First-principles data

When a-Ta2O5-ZrO2 (molar ratio 42.9:57.1) is calculated with r2SCAN meta-GGA (remark: a learned potential made the glass), the low-frequency dielectric constant is 19.050. We ran r2SCAN meta-GGA on a-Ge47Se29Te15Sb9 (remark: a learned potential made the glass) and found that its low-frequency dielectric constant is 25.427. When a-Al0.47Y0.27Si0.26O0.97N0.44 is calculated with r2SCAN meta-GGA (remark: a learned potential made the glass), the low-frequency dielectric constant is 11.362. We ran r2SCAN meta-GGA on a-In2O3-SiO2-Ga2O3 (molar ratio 50.4:37.4:12.2) (remark: a learned potential made the glass) and found that its low-frequency dielectric constant is 11.957. When a-Al2O3-Y2O3 (48 mol% Y2O3, balance Al2O3) is calculated with r2SCAN meta-GGA (remark: a learned potential made the glass), the low-frequency dielectric constant is 13.375. We ran r2SCAN meta-GGA on a-Se57Sb30Te7Ge6 (remark: a learned potential made the glass) and found that its low-frequency dielectric constant is 20.099. We ran r2SCAN meta-GGA on amorphous P2O5/B2O3-doped SiO2 (6 mol% P2O5 and 2.7 mol% B2O3) (remark: a learned potential made the glass) and found that its low-frequency dielectric constant is 3.737. When a-SiO2-ZrO2-La2O3-P2O5 (molar ratio 60.9:24.1:8:6.9) is calculated with r2SCAN meta-GGA (remark: a learned potential made the glass), the low-frequency dielectric constant is 8.701. When a-S28Ge27Te24Se21 is calculated with r2SCAN meta-GGA (remark: a learned potential made the glass), the low-frequency dielectric constant is 10.294. When a-Si0.69Al0.31O0.81N0.69 is calculated with r2SCAN meta-GGA (remark: a learned potential made the glass), the low-frequency dielectric constant is 7.734. We ran r2SCAN meta-GGA on a-B2O3-Al2O3 (35 mol% Al2O3, balance B2O3) (remark: a learned potential made the glass) and found that its low-frequency dielectric constant is 4.610. When a-In40O60 is calculated with r2SCAN meta-GGA (remark: a learned potential made the glass), the static relative permittivity is 15.31 and the high-frequency dielectric constant is 4.63. We ran r2SCAN meta-GGA on amorphous Sc2O3-doped La2O3 (24 mol% Sc2O3) (remark: a learned potential made the glass) and found that its low-frequency dielectric constant is 26.167. We ran r2SCAN meta-GGA on a-HfO2-Lu2O3 (molar ratio 68.4:31.6) (remark: a learned potential made the glass) and found that its low-frequency dielectric constant is 16.603. We ran r2SCAN meta-GGA on a-SnO2-SiO2-In2O3 (molar ratio 60.1:30.6:9.3) (remark: a learned potential made the glass) and found that its low-frequency dielectric constant is 12.253. We ran r2SCAN meta-GGA on melt-quenched amorphous Si-Al-O-N (cation ratio Si:Al = 53:47, N/(N+O) = 0.25) (remark: a learned potential made the glass) and found that its low-frequency dielectric constant is 7.090. We ran r2SCAN meta-GGA on amorphous Ge29Sb28S43 (remark: a learned potential made the glass) and found that its low-frequency dielectric constant is 22.230. When a-TiO2-GeO2 (36 mol% GeO2, balance TiO2) is calculated with r2SCAN meta-GGA (remark: a learned potential made the glass), the low-frequency dielectric constant is 16.218. When a-ZrO2-SrO-HfO2 (molar ratio 71:20:9) is calculated with r2SCAN meta-GGA (remark: a learned potential made the glass), the low-frequency dielectric constant is 19.944. When amorphous B2O3/TiO2-doped SiO2 (9.9 mol% B2O3 and 6.6 mol% TiO2) is calculated with r2SCAN meta-GGA (remark: a learned potential made the glass), the low-frequency dielectric constant is 3.781. We ran r2SCAN meta-GGA on amorphous Bi2O3/Al2O3-doped TeO2 (7.3 mol% Bi2O3 and 4.5 mol% Al2O3) (remark: a learned potential made the glass) and found that its low-frequency dielectric constant is 24.401. When a-Ta2O5-TiO2-Nb2O5 (molar ratio 43:51.9:5.2) is calculated with r2SCAN meta-GGA (remark: a learned potential made the glass), the low-frequency dielectric constant is 23.201. When amorphous Si75H16O9 at 2.196 g/cm³ is calculated with r2SCAN meta-GGA (remark: a learned potential made the glass), the low-frequency dielectric constant is 11.986. When amorphous Al50Y28Sc13La9 oxide is calculated with r2SCAN meta-GGA (remark: a learned potential made the glass), the low-frequency dielectric constant is 14.153. When a-SiO2-Na2O-Al2O3 (molar ratio 69.3:17:13.7) is calculated with r2SCAN meta-GGA (remark: a learned potential made the glass), the low-frequency dielectric constant is 5.586. We ran r2SCAN meta-GGA on a-Ge39Te37Si24 (remark: a learned potential made the glass) and found that its low-frequency dielectric constant is 20.178. When a-ZrO2-SiO2-TiO2 (29 mol% SiO2 and 8 mol% TiO2, balance ZrO2) is calculated with r2SCAN meta-GGA (remark: a learned potential made the glass), the low-frequency dielectric constant is 15.874. When a-SnO2-WO3-ZnO (molar ratio 73:14:13) is calculated with r2SCAN meta-GGA (remark: a learned potential made the glass), the low-frequency dielectric constant is 13.460. We ran r2SCAN meta-GGA on a-TiO2-Nb2O5-GeO2-La2O3 (molar ratio 49.7:15.9:22.9:11.5) (remark: a learned potential made the glass) and found that its low-frequency dielectric constant is 21.992. We ran r2SCAN meta-GGA on a-Ta2O5-SiO2-HfO2 (molar ratio 29.9:46.8:23.4) (remark: a learned potential made the glass) and found that its low-frequency dielectric constant is 10.555. When a-Al2O3-GeO2-ZrO2 (molar ratio 31.6:52.6:15.8) is calculated with r2SCAN meta-GGA (remark: a learned potential made the glass), the low-frequency dielectric constant is 10.322. When a-Si0.34N0.28H0.38 (mass density 1.779 g cm⁻³) is calculated with r2SCAN meta-GGA (remark: a learned potential made the glass), the low-frequency dielectric constant is 4.949.